According to PET-OMAD-S (machine-learned potential), Ti2HfMoSi4 (space group Pmm2) (remark: doubtful: it relaxed to a cell whose proportions differ from the given one's by over 8%) has a polycrystalline shear modulus in the Voigt-Reuss-Hill approximation of 51.93 GPa, an aggregate Young's modulus Y (VRH) of 139.2 GPa, a Poisson's ratio (Voigt–Reuss–Hill average) of 0.341, a polycrystalline longitudinal sound velocity of 5.711 km s⁻¹, a transverse wave speed cT in a polycrystalline solid of 2.807 km s⁻¹ and a Debye temperature ΘD from the average sound velocity of 378.9 K.